DFT results

Formula; Space group; Theory; Equilibrium volume V_0 from ML force field relaxation only (no DFT relaxation) [Å^3/atom]; MLFF formation energy E_form of the MLFF-optimised structure without DFT re-optimisation [eV atom⁻¹]; ΔE_MLIP vs. competing phases (MLIP-relaxed, not DFT-relaxed) [meV per atom]
MgAl₂Se₄; R3̄m; a learned potential, on a structure that the potential relaxed and DFT didn't; 22.85; -0.654; 559